HfNb2TaC4 (No. 156) by PBEsol => formation energy from the elements -0.2 eV atom⁻¹